DFT results

## InGaSe2 in P3m1, sheet, 2 layers
r²SCAN+D3(BJ) results
ionization potential: 5.94 eV

## BiInCs₂I₆(101̄0) surface in R3̄, #148, 7.7 Å film
DFT (r2SCAN) results
ionization potential: 5.67 eV

## Ga₃B₂P₃Sb₂(112̄0) surface in R3m, #160, 3.8 Å film
DFT (r2SCAN) results
ionization potential: 5.36 eV

## Hg₂Cd₃SeTe₄(112̄0) surface in R3m, #160, 9.1 Å film
DFT (PBEsol) results
ionization potential: 5.18 eV

## AgNaF₂(100) surface in C2/m, #12, 13.6 Å film
DFT (r2SCAN) results
ionization potential: 6.05 eV

## ordered Cd₀.₂Zn₀.₈O(100) surface in I4̄, #82, 7.3 Å film
HSE03 results
ionization potential: 6.68 eV

## In₂B₂PAs₃(010) surface in Cm, #8, 3.7 Å film
DFT (PBEsol) results
ionization potential: 5.28 eV

## MoVF₆(101̄0) surface in R3̄, #148, 7.4 Å film
LDA+U results
ionization potential: 6.12 eV

## ZrF4, neutral Zr vacancy in a sheet, 40-atom cell
optB88-vdW results
ionization potential: 9.48 eV

## Sr₂SiF₈(001) surface in C2/m, #12, 13.1 Å film
hybrid DFT (HSE06) results
ionization potential: 7.74 eV

## ZnHgBeTe₃(010) surface in Imm2, #44, 8.5 Å film
hybrid DFT (HSE06) results
ionization potential: 5.39 eV

## Li3Ba2NbN4 in C2/c, (001) surface, 14.3 Å film
optB88-vdW results
ionization potential: 3.29 eV

## Cd3SeTe2 in Cc, (010) surface, 20.2 Å film
DFT (r2SCAN) results
ionization potential: 5.61 eV

## Al5P2Sb3 in I-4m2, (100) surface, 8.3 Å film
hybrid DFT (HSE06) results
ionization potential: 5.25 eV

## ordered MgSe₀.₈Te₀.₂(100) surface in I4̄m2, #119, 4.3 Å film
MS0 results
ionization potential: 5.93 eV

## Sn2Si5 in C2/m, (001) surface, 9.2 Å film, hydrogen-capped
DFT (r2SCAN) results
ionization potential: 4.70 eV

## ThNa₂F₆(112̄0) surface in P3̄1m, #162, 8.4 Å film
HSE12+SOC results
ionization potential: 8.99 eV

## Cu₃YLa₂O₆(110) surface in C2/m, #12, 7.2 Å film
DFT (r2SCAN) results
ionization potential: 4.09 eV

## GaIn₃P₃Sb(010) surface in Amm2, #38, 20.9 Å film
DFT-LDA results
ionization potential: 4.75 eV

## HfTeH2 in R3m, (11-20) surface, 8.9 Å film
DFT (r2SCAN) results
ionization potential: 4.99 eV

## Rb2SrSn2Se4 in C2/m, (010) surface, 6.3 Å film
hybrid DFT (HSE06) results
ionization potential: 4.83 eV

## LuHOSe(100) surface in P2₁/m, #11, 15.2 Å film
DFT (r2SCAN) results
ionization potential: 5.36 eV

## MnTa2F12, neutral F vacancy (site 6 of 6) in a sheet, 30-atom cell
HSEsol results
ionization potential: 6.50 eV

## KNCO(112̄0) surface in R3m, #160, 8.3 Å film
DFT (r2SCAN) results
ionization potential: 5.84 eV

## Cd3S2Se in Fdd2, (010) surface, 12.5 Å film
HSE12 results
ionization potential: 6.68 eV

## silver aluminium diselenide (AgAlSe₂) in P4₂/m, #84, (101) surface plane, 8.6 Å film
HSEsol results
ionization potential: 6.50 eV

## barium metatantalate (BaTa₂O₆) in C2/m, #12, (110) surface plane, 14.3 Å film
r²SCAN+D3(BJ)-ATM results
ionization potential: 6.88 eV

## KFrI₂(101̄0) surface in R3̄m, #166, 12.0 Å film
HISS results
ionization potential: 5.45 eV

## ZnHg₃Se₂Te₂(112̄0) surface in R3m, #160, 8.8 Å film
DFT (PBEsol) results
ionization potential: 5.17 eV

## BiLaO₄, slab cut parallel to the (001) plane, about 10 Å thick (on the ordered crystal's own axes), with S for the outermost O
DFT (r2SCAN) results
ionization potential: 6.12 eV

## AlGa₅P₄As₂(010) surface in Cm, #8, 5.8 Å film
HISS+SOC results
ionization potential: 6.15 eV

## PbF₃(001) surface in Fm3̄m, #225, 9.0 Å film
r²SCAN+rVV10+SOC results
ionization potential: 8.53 eV